[DFT-PBEsol] NaCl-type SrO with 4 Ba substituted for Sr per 16 formula units, one quasirandom arrangement, vanishing stress tensor, sp. gr. P1, pseudocubic directions labeled so that a ≤ b ≤ c (remark: not checked against measurements; includes local shifts around the defects): mean polar displacement of Sr along a = 0.000 Å, mean polar displacement of Sr along b = 0.001 Å, mean polar displacement of Sr along c = 0.000 Å, ionic polarization from formal charges = 0.2 μC/cm²